Calculated properties

the gas-phase reaction HfCpCl3 → HfCl3 + Cp / optB88-vdW//PBE0-D3(BJ) (remark: not checked against measurements) / reaction enthalpy at 298 K: 408.0 kJ/mol
the gas-phase protolysis MoO2I2 + CH3OH → MoO2(CH3O)I + HI / PW6B95-D3(BJ)//ωB97X-D3(BJ) (remark: the same calculation in ωB97M-V missed its lab check on transition metals' reaction enthalpies) / reaction enthalpy at 298 K: 11.5 kJ/mol
gas-phase reaction Al(CH3CH(CH2)CH3)2(dmap) → Al(CH3NCH2CH(CH3)O)(CH3CH(CH2)CH3)2 + CH3, dmap: 1-dimethylamino-2-propoxide / ωB97M(2)//PBE0-D3(BJ) (remark: not checked against measurements) / reaction enthalpy at 298 K: 334.1 kJ/mol
gas-phase reaction CpH → Cp + H / r2SCAN-D4//PBE0-D3(BJ) / reaction enthalpy at 298 K: 325.0 kJ/mol
gas-phase reaction H2O2 → 2 OH / ωB97M(2)//PBE0-D3(BJ) (remark: not checked against measurements) / reaction enthalpy at 298 K: 207.3 kJ/mol
gas-phase reaction Mo(CO)5 + SiH3NHSiH3 → MoH(N(SiH3)2)(CO)5, second reactant: a molecular model of an imide bridge; surface modeled: silicon nitride / ωB97M-V//ωB97X-D3(BJ) (remark: not checked against measurements; the product's new H bridges the metal and a ligand's carbon) / reaction enthalpy at 298 K: 40.9 kJ/mol / Gibbs energy of reaction at 100 °C and 1 bar: 111.4 kJ/mol / Gibbs energy of reaction at 200 °C and 1 bar: 130.0 kJ/mol / Gibbs energy of reaction at 300 °C and 1 bar: 148.2 kJ/mol / Gibbs energy of reaction at 400 °C and 1 bar: 166.2 kJ/mol
gas-phase reaction cyclo[C(CH2CH3)CH2CH2CH2CH] → cyclo[C(CH2)CH2CH2CH2CH] + CH3 / ωB97M-V//PBE0-D3(BJ) / reaction enthalpy at 298 K: 315.1 kJ/mol
gas-phase reaction Li(OiPr) → Li(OH) + propene / CCSD(T)//PBE0-D3(BJ) (remark: not checked against measurements) / reaction enthalpy at 298 K: 59.8 kJ/mol
gas-phase reaction Al(CH3CH(CH3)O)(C2H5)2 → Al(CH3CH(CH3)O)(C2H5)(CH2) + CH3 / optB88-vdW//PBE0-D3(BJ) (remark: not checked against measurements) / reaction enthalpy at 298 K: 332.5 kJ/mol
formation of MoH(CH3)(CO)5 from Mo(CO)5 and CH4 by gas-phase oxidative addition / ωB97M-V//ωB97X-D3(BJ) (remark: this method missed its lab check on transition metals' reaction enthalpies) / reaction enthalpy at 298 K: 70.1 kJ/mol / Gibbs energy of reaction at 100 °C and 1 bar: 116.0 kJ/mol / Gibbs energy of reaction at 200 °C and 1 bar: 128.3 kJ/mol / Gibbs energy of reaction at 300 °C and 1 bar: 140.3 kJ/mol / Gibbs energy of reaction at 400 °C and 1 bar: 152.0 kJ/mol
gas-phase reaction Ta(CH3)3Cl2 → Ta(CH3)Cl2 + C2H6 / optB88-vdW//PBE0-D3(BJ) (remark: not checked against measurements; a ground state's spin is unsure) / reaction enthalpy at 298 K: 177.7 kJ/mol
the gas-phase abstraction TaI5 + SiCl3 → TaI4 + SiCl3I / PW6B95-D3(BJ)//ωB97X-D3(BJ) (remark: the same calculation in ωB97M-V missed its lab check on transition metals' reaction enthalpies; strong spin-orbit coupling is left out) / reaction enthalpy at 298 K: -111.4 kJ/mol
gas-phase reaction BH2Me → BH + CH4 / ωB97M(2)//PBE0-D3(BJ) (remark: not checked against measurements) / reaction enthalpy at 298 K: 354.9 kJ/mol
gas-phase reaction Al(CH3CH(CH2)CH3)2(acac) → Al(CH3C(O)CHC(CH2)O)(CH3CH(CH2)CH3) + CH3CH(CH3)CH3, acac: acetylacetonate / rev-vdW-DF2//PBE0-D3(BJ) (remark: not checked against measurements) / reaction enthalpy at 298 K: 86.4 kJ/mol
insertion reaction ZrF4 + SiCl2 → Zr(SiCl2F)F3 in the gas phase / r2SCAN-D4//ωB97X-D3(BJ) (remark: the same calculation in ωB97M-V missed its lab check on transition metals' reaction enthalpies) / reaction enthalpy at 298 K: -70.6 kJ/mol
gas-phase reaction CH3CH2CH2N(CH3)CH3 → HN(CH3)2 + CH3CHCH2 / RPBE//PBE0-D3(BJ) (remark: not checked against measurements) / reaction enthalpy at 298 K: 34.9 kJ/mol